Computed values

hydroxylated monoclinic HfO2(-111), with 2.3 terminal OH and 2.3 bridging OH per nm², tetrakis(ethylmethylamido)hafnium adsorbed, 1.31 nm² cell by r2SCAN+rVV10 (remark: not checked against measurements) => molecular adsorption energy (negative if bound) -2.50 eV
bare Ru(0001), reaction Ru(EtCp)(dmpd) → C14H19Ru* + H* (by C-H scission; Ru(EtCp)(dmpd) = (2,4-dimethylpentadienyl)(ethylcyclopentadienyl)ruthenium) at a full inhibitor layer of ethanol (bound by EtOH → C2H5O* + ½ H2; 5.7 per nm²), 1.57 nm² cell by r2SCAN+rVV10 (remark: an unconfirmed saddle; the inhibitors move aside, over an unknown barrier) => QTAIM charge of the reacting Ru atom at the transition state 0.09 e, QTAIM charge of the reacting C atom at the transition state -0.15 e, QTAIM charge of the reacting H atom at the transition state -0.07 e
clean Cu(111), reaction Si(OH)(OtBu)3 → C12H27O4Si* + H* (by C-H scission; Si(OH)(OtBu)3 = tris(tert-butoxy)(hydroxy)silane), 1.48 nm² cell, gas at 10 Pa by transition-state theory on optB88-vdW//r2SCAN+rVV10 (remark: r2SCAN+rVV10 missed its lab check on sticking probabilities; assumes that the H is carried off; with estimated vibrations) => log10(net TOF / s⁻¹) at 150 °C, without competing reactions -5.2, log10(net TOF / s⁻¹) at 250 °C, without competing reactions -4.4, log10(net TOF / s⁻¹) at 350 °C, without competing reactions -3.9, log10(net TOF / s⁻¹) at 450 °C, without competing reactions -3.6
TiN (100), bare, reaction RuO4 → RuO3* + O* at a full inhibitor layer of 1-hexyne (bound by BuCCH → C6H9* + ½ H2; 5.6 per nm²), 1.78 nm² cell, gas at 10 Pa by transition-state theory on r2SCAN+rVV10 (remark: not checked against measurements; a surface atom is drawn up, over an unknown barrier; from a constrained structure, not a true saddle; its electronic state is in doubt; other bonds change too; the adsorbed precursor is ionized, so this holds only at about one per cell; the inhibitors move aside, over an unknown barrier; the top may be a constrained point on the way into the layer; the top of the way in, as none of the reaction's own was located; with estimated vibrations) => log10(net TOF / s⁻¹) at 150 °C, without competing reactions 4.3, log10(net TOF / s⁻¹) at 250 °C, without competing reactions 4.2, log10(net TOF / s⁻¹) at 350 °C, without competing reactions 4.1
amorphous SiO2 surface with an OH density of 4.1 nm⁻², reaction C4H7O2* + H2 → nPrCOOH + H* at a full inhibitor layer of butanoic acid (bound by nPrCOOH + OH* → C4H7O2* + H2O; 3.4 per nm²), 1.45 nm² cell, gas at 10 Pa by transition-state theory on HSE06-D3(BJ)//r2SCAN+rVV10 (remark: r2SCAN+rVV10 missed its lab check on layers' densities and losses; a lower path may exist; one patch of a glass that a learned potential made; the loss may only thin the layer; the saddle covers only part of the step; the slab has a lower form) => log10(net TOF / s⁻¹) at 150 °C, without competing reactions -15.5, log10(net TOF / s⁻¹) at 250 °C, without competing reactions -12.1, log10(net TOF / s⁻¹) at 350 °C, without competing reactions -9.9, log10(net TOF / s⁻¹) at 450 °C, without competing reactions -8.2
clean W(110), reaction Si(OH)(OtBu)3 → Si(OtBu)3* + OH* (Si(OH)(OtBu)3 = tris(tert-butoxy)(hydroxy)silane) at a full inhibitor layer of (dimethylamino)trimethylsilane (bound by SiMe3(NMe2) → SiC5H14N* + ½ H2; 2.0 per nm²), 1.48 nm² cell by r2SCAN+rVV10 (remark: not checked against measurements; an unconfirmed saddle; its electronic state is in doubt) => transition-state energy relative to the separated reactants 2.48 eV, barrier height measured from the adsorbed state 3.33 eV, ΔETS = ETS(with inhibitor) − ETS(without inhibitor), best site on each surface 4.44 eV